Simulation summary

r2SCAN gives the V_Si–Cl complex in tetragonal tungsten disilicide (space group I4/mmm) (Cl coordinated by 5 W and 5 Si, vacancy formation energy included, Cl from HCl releasing H2, removed Si referenced to elemental Si) (remark: not checked against measurements; vacancy energies converge slowly with the cell's size in this crystal) an energy of solution ΔE_sol (ZPE not included) of 5.12 eV and a dissolution energy including zero-point vibrational energy of 5.12 eV. optB86b-vdW on r2SCAN geometries predicts that interstitial Pt in NiSi2 (space group Fm-3m) (remark: not checked against measurements; it pushes an atom of Ni off its site) has a dissolution energy of Pt, referenced to bulk Pt of 0.88 eV. RPBE on r2SCAN geometries gives manganese incorporated on the rhodium sublattice in cubic rhodium aluminide (space group Pm-3m) (chemical-potential range limited by precipitation of the pure elements or by vacancies forming spontaneously, without other compounds as competing phases) (remark: not checked against measurements) a heat of solution of bulk manganese at the Rh-rich limit of 1.32 eV and a heat of solution of bulk manganese at the Al-rich limit of -0.26 eV. optB86b-vdW on r2SCAN geometries gives interstitial W in Ta5N6 (space group P63/mcm) (remark: not checked against measurements) a dissolution energy of W, referenced to bulk W of 3.24 eV. PBEsol on r2SCAN geometries gives gallium incorporated on the boron sublattice in hexagonal titanium diboride (space group P6/mmm) (remark: not checked against measurements; may not be converged with the cell's size) a dissolution energy of Ga with elemental bulk Ga and B as reference states of 4.11 eV. PBEsol on rescaled r2SCAN geometries predicts that F trapped at a vacancy of N in Nb4N3 (space group I4/mmm) (the lowest of the inequivalent N sites, F next to 6 Nb, including the vacancy's formation, F taken from HF with release of H2, removed N referred to the pure element) (remark: not checked against measurements) has an energy of solution ΔE_sol (ZPE not included) of 3.42 eV and a dissolution energy with r2SCAN zero-point correction of 3.35 eV. PBEsol on r2SCAN geometries predicts that substitutional hafnium in cubic silver (space group Fm-3m) (remark: not checked against measurements) has a dissolution energy of Hf, referenced to bulk Hf of -0.14 eV. r2SCAN+rVV10 on r2SCAN geometries gives an Mg atom dissolved interstitially in amorphous Si4O5N2 (charge state +1, E_F at midgap, averaged over the lowest-energy site of each cell) (remark: not checked against measurements; a learned potential made the glass) a dissolution energy relative to bulk Mg of -0.03 eV and an incorporation energy relative to an isolated Mg atom of -1.84 eV. r2SCAN+rVV10 gives one HF molecule in amorphous GeO2 (at one cell's lowest site, centred 2.63 Å from the nearest atom of the undisturbed glass, closest contact H to O 1.72 Å) (remark: not checked against measurements; a learned potential made the glass) a gas insertion energy E_ins (w.r.t. the free gas, negative for binding) of -0.79 eV and a zero-point energy (ZPE) contribution to the energy of solution of 0.07 eV. PBEsol on r2SCAN geometries predicts that gold incorporated on the titanium sublattice in orthorhombic titanium monosilicide (space group Pnma) (chemical-potential range limited by precipitation of the pure elements or by vacancies forming spontaneously, without other compounds as competing phases) (remark: not checked against measurements) has a heat of solution of bulk gold at the Ti-rich limit of 3.22 eV and a heat of solution of bulk gold at the Si-rich limit of 1.51 eV. r2SCAN predicts that tungsten incorporated on the zirconium sublattice in orthorhombic zirconium disilicide (space group Cmcm) (chemical-potential range limited by precipitation of the pure elements or by vacancies forming spontaneously, without other compounds as competing phases) (remark: not checked against measurements) has a heat of solution of bulk tungsten at the Zr-rich limit of 2.56 eV and a heat of solution of bulk tungsten at the Si-rich limit of 0.98 eV. r2SCAN+rVV10 predicts that one CH4 molecule in amorphous TiSi2O6 (at one cell's lowest site, centred 3.04 Å from the nearest atom of the undisturbed glass, closest contact H to O 2.56 Å) (remark: not checked against measurements; a learned potential made the glass) has a gas insertion energy E_ins (w.r.t. the free gas, negative for binding) of -0.33 eV and a zero-point energy (ZPE) contribution to the energy of solution of 0.06 eV.